Computed values

Ca-Ag-Zn compound Ca3Ag2Zn (Cmmm); DFT-PBEsol; lattice constant a 5.104 Å; lattice constant b 15.34 Å; lattice constant c 3.668 Å; density 4.641 g/cm³; mean distance to the nearest neighbour 3.139 Å; shortest distance between two atoms 3.136 Å
Sr2PdGa10 (I4/mmm), (101) surface, 4.3 Å film; vdW-DF2; density of states within about 0.2 eV of the Fermi level 0.541 states/eV per atom
hexagonal WO3 (P6/mmm), Hf substituting for W, 11.1% Hf; DFT-r2SCAN; net spin moment of the cell 2 μB; largest spin moment on one atom 0.265 μB
Ruddlesden-Popper Ba2ZrO4 (I4/mmm), Ir substituting for Zr, 1 in 5; PET-OMat-S+D3(BJ) (machine-learned potential); substitution energy 8.25 eV
CaLaAgTe3 (Cmcm); DFT-PBEsol; electron effective mass 0.54 electron masses
barium hafnium oxide Ba2HfO4 (I4/mmm), (001) face, film thickness 13.3 Å; DFT-PBEsol; mean distance to the nearest neighbour 2.263 Å; distance between the film's outermost nuclei 10.85 Å; shortest distance between two atoms 2.053 Å
W-Rh-Pt compound WRhPt (Imm2), (010) face, film thickness 9.7 Å; DFT-HSE06; work function 4.82 eV
PdAgS4 (P2/c), (010) surface, 7.7 Å film; DFT-PBEsol; density of states within about 0.2 eV of the Fermi level 0.574 states/eV per atom
(100) ZnAlNO surface (Pca21), film thickness 5.5 Å; DFT-HSE06; ionization energy 6.03 eV
(010) laurionite-type SrHOI surface, film thickness 4.2 Å; DFT-HSE06; surface energy 0.24 J/m²
manganese iron bromide MnFeBr4 (R-3m); r2SCAN-L; density of states within about 0.4 eV of the Fermi level 0.402 states/eV per atom; spin polarisation near the Fermi level -97.73 %; largest spin moment on one atom 4.485 μB
CsLiTeCl6 (P312); AM05; electron effective mass 1.91 electron masses
Ag3Zn2F8 (C2/m); PET-MAD-S 1.6 (machine-learned potential); bulk modulus 33 GPa
(100) Cu2MnSiS4 surface (I-42m), film thickness 13.2 Å; WC (remark: doubtful: it includes the strain energy of another functional's geometry); surface energy 1.06 J/m²
iridium indium oxide IrInO4 (I41md), (110) face, film thickness 9.3 Å; TM (remark: doubtful: it includes the strain energy of another functional's geometry); surface energy 1.35 J/m²
Ni-Au compound NiAu, film, in (001) orientation,, roughly 14 angstroms thick; MS0; density of states within about 0.2 eV of the Fermi level 0.547 states/eV per atom; spin polarisation near the Fermi level -41.87 %; largest spin moment on one atom 0.855 μB
anti-ThCr2Si2-type La2BiO2, substitutional Ca impurity at the Bi site (Ca_Bi), substituted fraction x = 1/5; DFT-r2SCAN; density of states within about 0.4 eV of the Fermi level 0.075 states/eV per atom
scandium aluminum oxide Sc3AlO6 (C2/m), substitutional Zr impurity at the Sc site (Zr_Sc) (5-fold site), substituted fraction x = 1/12; r2SCAN+D3(BJ)-ATM; net spin moment of the cell 1 μB; largest spin moment on one atom 0.336 μB
Pd-In compound PdIn (Pm-3m), substitutional Fe impurity at the Pd site (Fe_Pd), substituted fraction x = 1/16; MS-B86bl (remark: doubtful); net spin moment of the cell 2.067 μB
(100) LaIr2GeP surface (P4/nmm), film thickness 4.1 Å; MS0; work function 3.86 eV
RbInPo (Cmcm), (001) surface, 5.5 Å film; DFT-PBEsol; electron affinity 2.49 eV
yttrium platinum boride YPt2B (P3212), substitutional Co impurity at the Pt site (Co_Pt), substituted fraction x = 1/18; PET-OMat-S (machine-learned potential); substitution energy 1.36 eV
BaTiAsPO8 (P3); DFT-r2SCAN; volume 13.9 Å³ per atom
rubidium scandium indium chloride Rb2ScInCl6 (R-3), neutral H in an interstitial position (H_i), 30-atom cell, μi = μi(pure element); WC (remark: doubtful: it includes the strain energy of another functional's geometry); formation energy 1.59 eV
Sn3Si6C (Imm2); DFT-PBEsol; lowest optical phonon at the zone centre (negative if imaginary) 53.25 cm⁻¹
Ba2CdPoO6 (Fm-3m), substitutional I impurity at the Po site (I_Po), substituted fraction x = 1/4; DFT-HSE06; computed widest gap near the Fermi level 0.820 eV; computed gap between filled and empty levels 0.000 eV
manganese copper oxide MnCuO2 (I4122); WC (remark: doubtful: it includes the strain energy of another functional's geometry); formation energy -1.10 eV per atom
HoSI (Pmmn), sheet, 1 layer; optPBE-vdW; magnetic moment 1.33 μB per atom
Nb-Pd-Zn compound NbPd6Zn (P4/mmm); DFT-HSE06; density of states within about 0.4 eV of the Fermi level 0.245 states/eV per atom
rhombohedral indium oxide, substitutional Lu impurity at the In site (Lu_In), substituted fraction x = 1/12; DFT-r2SCAN; substitution energy -4.85 eV
chalcopyrite magnesium silicon arsenide, substitutional Y impurity at the Mg site (Y_Mg), substituted fraction x = 1/16; DFT-r2SCAN (remark: doubtful: the moment doesn't fit the electron count, so bands are partly filled on this k-mesh); net spin moment of the cell 0.750 μB; largest spin moment on one atom 0.167 μB
Pt4Ni3Al2 (C2/m), neutral Ni vacancy (next to 4 Al and 8 Pt), 36-atom cell; HISS; density of states within about 0.4 eV of the Fermi level 0.304 states/eV per atom; spin polarisation near the Fermi level 1.27 %; net spin moment of the cell 11.13 μB; largest spin moment on one atom 0.992 μB